Computed values

formula; space group; functional; result
LaIrGe; Pnma; r2SCAN; "N_5d(E_F) of La in states/(eV·La atom) 0.45; N_4f(E_F) of La in states/(eV·La atom) 0.080; N_5d(E_F) of Ir in states/(eV·Ir atom) 0.44; N_4s(E_F) of Ge in states/(eV·Ge atom) 0.034; N_4p(E_F) of Ge in states/(eV·Ge atom) 0.44"
Tl3Cu2NiBr9; P-3m1; r²SCAN+U+rVV10; "N_6s(E_F) of Tl in states/(eV·Tl atom) 0.00; N_6p(E_F) of Tl in states/(eV·Tl atom) 0.011; N_3d(E_F) of Cu in states/(eV·Cu atom) 0.38; N_3d(E_F) of Ni in states/(eV·Ni atom) 0.10; N_4p(E_F) of Br in states/(eV·Br atom) 0.35"
Fr2TlAuCl6; Fm-3m; r²SCAN+rVV10; "N_6s(E_F) of Tl in states/(eV·Tl atom) 0.091; N_6p(E_F) of Tl in states/(eV·Tl atom) 0.040; N_5d(E_F) of Au in states/(eV·Au atom) 1.03; N_3p(E_F) of Cl in states/(eV·Cl atom) 0.24"
Ti₂RhCu; I4/mmm; r2SCAN; "N_3d(E_F) of Ti in states/(eV·Ti atom) 1.18; N_4d(E_F) of Rh in states/(eV·Rh atom) 0.34; N_3d(E_F) of Cu in states/(eV·Cu atom) 0.20"
Ba8Bi4O3; I4/mmm; r²SCAN+rVV10; "N_5d(E_F) of Ba in states/(eV·Ba atom) 0.24; N_6s(E_F) of Bi in states/(eV·Bi atom) 0.004; N_6p(E_F) of Bi in states/(eV·Bi atom) 1.79; N_2p(E_F) of O in states/(eV·O atom) 0.18"
ScHf₂Te₄; C2/m; r²SCAN+rVV10; "N_3d(E_F) of Sc in states/(eV·Sc atom) 0.29; N_5d(E_F) of Hf in states/(eV·Hf atom) 1.09; N_5s(E_F) of Te in states/(eV·Te atom) 0.004; N_5p(E_F) of Te in states/(eV·Te atom) 0.10"
Ti₆Sn₂ON; C2/m; r2SCAN; "N_3d(E_F) of Ti in states/(eV·Ti atom) 0.96; N_5s(E_F) of Sn in states/(eV·Sn atom) 0.010; N_5p(E_F) of Sn in states/(eV·Sn atom) 0.15; N_2p(E_F) of O in states/(eV·O atom) 0.074; N_2p(E_F) of N in states/(eV·N atom) 0.071"
MgRhSn; F4̄3m; r2SCAN; "N_4d(E_F) of Rh in states/(eV·Rh atom) 0.61; N_5s(E_F) of Sn in states/(eV·Sn atom) 0.068; N_5p(E_F) of Sn in states/(eV·Sn atom) 0.71"
W₂Ni₆Ru; C2/m; r2SCAN; "N_5d(E_F) of W in states/(eV·W atom) 0.67; N_3d(E_F) of Ni in states/(eV·Ni atom) 0.70; N_4d(E_F) of Ru in states/(eV·Ru atom) 0.62"
Zr₃RhIr₂Zn₃; P6̄2m; r2SCAN; "N_4d(E_F) of Zr in states/(eV·Zr atom) 1.22; N_4d(E_F) of Rh in states/(eV·Rh atom) 0.54; N_5d(E_F) of Ir in states/(eV·Ir atom) 0.49; N_3d(E_F) of Zn in states/(eV·Zn atom) 0.017"
Ti₂Pd₉Ge; P4/mmm; r2SCAN; "N_3d(E_F) of Ti in states/(eV·Ti atom) 0.28; N_4d(E_F) of Pd in states/(eV·Pd atom) 0.073; N_4s(E_F) of Ge in states/(eV·Ge atom) 0.018; N_4p(E_F) of Ge in states/(eV·Ge atom) 0.41"
FrAm₂F₈; C2/m; r2SCAN; "N_6d(E_F) of Am in states/(eV·Am atom) 0.026; N_5f(E_F) of Am in states/(eV·Am atom) 4.37; N_2p(E_F) of F in states/(eV·F atom) 0.12"